Crystal  Symmetry  System  Method  Result
tetragonal MgPd14Sb (magnesium palladium antimonide)  P4/mmm  Pt_Pd (site 1 of 5), 1 in every 28 substituted  r²SCAN  a 5.594 Å; c lattice constant 7.804 Å; mean distance between the dopant and its 12 nearest neighbours 2.781 Å; volume change per atom 0.026 %
SrLaCuTe3  Cmcm  Zn substituting for Cu, 1 in 6  r²SCAN  a 4.434 Å; lattice constant b 14.63 Å; c lattice constant 12.00 Å; mean distance between the dopant and its 4 nearest neighbours 2.685 Å; volume change per atom 0.362 %
monoclinic Zn4Mg2S5Se  Cm  -  HSE06  a 14.52 Å; lattice constant b 3.926 Å; c lattice constant 9.346 Å
Mn2IrSi  F-43m  -  PBEsol  a 5.762 Å
AgCu4Al3  Pmma  Au substituting for Ag, 1 in 4  r²SCAN  a 8.538 Å; lattice constant b 5.523 Å; c lattice constant 4.513 Å; mean distance between the dopant and its 12 nearest neighbours 2.699 Å; volume change per atom 0.024 %
stannite AZTS  -  Cu_Ag, 1 in every 8 substituted  r²SCAN  a 5.495 Å; c lattice constant 11.91 Å; mean distance between the dopant and its 4 nearest neighbours 2.322 Å; volume change per atom -1.762 %
monoclinic ordered Mg0.75Zn0.25Pt  C2/m  In_Mg (next to 8 Pt and 4 Zn), 1 in every 12 substituted  r²SCAN  a 5.846 Å; lattice constant b 5.845 Å; c lattice constant 7.717 Å; mean distance between the dopant and its 12 nearest neighbours 2.811 Å; volume change per atom 1.120 %
rhombohedral Sn2CuSeS3  R-3m  -  PBEsol  a 7.534 Å; c lattice constant 18.48 Å